Benchmark for A15 V3Ga

### Lattice constant a
| source | value | notes |
|---|---|---|
| DFT-PBEsol | 4.723 Å | calculated |
| r2SCAN+D3 | 4.778 Å | calculated |
| DFT-HSE06 | 4.895 Å | calculated |
| PBE0 | 4.896 Å | calculated |
| DFT-r2SCAN | 4.759 Å | calculated |
| optB86b-vdW | 4.747 Å | calculated |
| OFR2 | 4.744 Å | calculated |
| AM05 | 4.719 Å | calculated |
| DFT-PBE | 4.787 Å | calculated |
| B3LYP | 4.921 Å | calculated |
| vdW-DF-cx | 4.729 Å | calculated |
| optB88-vdW | 4.768 Å | calculated |
| rVV10 | 4.799 Å | calculated |
| r2SCAN+rVV10 | 4.798 Å | calculated |
| expt. | 4.826 Å | - |